| Crystal | Case | Method | Remark | O K-edge absorption cross section at the 1st of 3 peaks [Mb] | Maximum cross-section σ_max of O K-edge absorption peak 2 of 3 [Mb] | O K-edge NEXAFS cross section at the 3rd of 3 maxima [Mb] |
|---|---|---|---|---|---|---|
| amorphous InGaZnO4 of low density (4.75 g/cm³) | O atom (neighbours Ga at 1.83 Å (which has 3 O), In at 2.03 Å (5 O), Zn at 2.10 Å (4 O); 3.14 Å from the defect) at an O vacancy (charge 0; the missing O was bonded to 1 In, 1 Ga and 1 Zn; nearest metals In at 1.6 Å, Ga at 1.7 Å, Zn at 1.8 Å, In at 3.7 Å and Zn at 4.0 Å), 1 eV broadening, energy scale calibrated to ZnO's measured peak | r²SCAN with half a core hole | not checked against measurements; a learned potential made the glass | 0.51 | 1.16 | 0.87 |